Simulation summary

compound, system, method, remark, result
thermally activated atomic layer deposition of Al₃Ti on the Al termination of Al₃Ti(110) by alternating exposure to Ti[N(CH₃)₂]4 and then Al(CH₃)₃, "doses: 10 Pa for 2 s then 100 Pa for 10 s, with 5 s purges", a mean-field microkinetic model on rev-vdW-DF2 (worse than guessing on published processes), "this model missed its lab check; the model has no sink for the precursor's carbon, so any that stays limits growth; saturation is unsure, as dense layers rebuild the surface; no growth of Al3Ti, with solid C favoured; that may be false, as this functional puts deposition too far uphill; not yet steady", net Al growth per cycle at 300 °C 0.00 atoms/nm²; net Ti growth per cycle at 300 °C 0.00 atoms/nm²
gas-phase ion-pair formation e⁻ + AlMe2(NiPr2) → AlMe2⁻ + NiPr2⁺ (rearranged) + e⁻, -, B2GP-PLYP-D3(BJ)//ωB97X-D3(BJ), not checked against measurements, thermochemical onset at 0 K 8.24 eV